DFT results

We ran RPBE//rev-vdW-DF2 on HCOOH(a) → CHOH(a) + O(a) on the Mo(321) surface with a preadsorbed iodine density of 5.4 atoms/nm² (1.11 nm² cell) (remark: the layer rearranges into a higher form than its reference, and a lower one may exist) and found that its E_a,rev (from separately adsorbed products) is 1.07 eV and its transition-state destabilisation relative to the clean surface, both energies referenced to the gas (positive = less stable) is 1.19 eV. We ran rev-vdW-DF2 on the reaction SiH2Cl2* → SiH2Cl* + Cl* on Ru/Si-terminated CsCl-type RuSi(110) precovered with 14.4 Si per nm² (0.97 nm² cell) (remark: this method missed its lab check on clean surfaces' barriers; the surface itself rearranges) and found that its E_a,rev (from separately adsorbed products) is 1.37 eV.